Task: estimate the transition-state theory on HSE06-D3(BJ)//r2SCAN+rVV10 result for ethanol adsorbed on amorphous SiO2 with 4.1 OH/nm² (surface cell area 1.45 nm², p = 10 Pa) (remark: not checked against measurements; one patch of a glass that a learned potential made; the slab has a lower form).
Answer: log10 of the equilibrium fractional coverage by the intact molecule at 250 °C, ignoring reactions -3.7